Computed values

Task: estimate the G0W0 with spin-orbit coupling result for AsTeS2 (space group P1).
Answer: calculated VBM–CBM gap 1.8 eV

Task: estimate the r²SCAN result for Zn4TiGe2SiN8 (space group P2) (gap: HSE06, wavelength: 589, thickness: 500).
Answer: calculated Kane energy EP of the lowest direct interband transition 2.18 eV

Task: estimate the r²SCAN result for Mg2Ti3Pd23 (space group R-3m).
Answer: formation energy from the elements -0.4 eV per atom

Task: estimate the r²SCAN result for magnesium ditantalate (space group Pbcn).
Answer: formation energy from the elements -3.1 eV per atom

Q: What does r²SCAN give for Mg5Zn11O(OH)15F15 (space group P1)?
A: The magnetic moment is 0.0 Bohr magnetons per atom.

Task: estimate the r²SCAN result for BaLaTh2Sb3Te (space group P4/mmm).
Answer: elastic shear modulus 31 GPa and Young's modulus 80 GPa

Task: estimate the r2SCAN+rVV10, averaged at 300 K result for Zn2Sb(BO3)3 (space group C2/c).
Answer: direction-averaged hole mass 3.96 m_0

Task: estimate the r²SCAN result for Ag4Mg3TeO8 (space group R-3m).
Answer: magnetic moment 0.0 Bohr magnetons per atom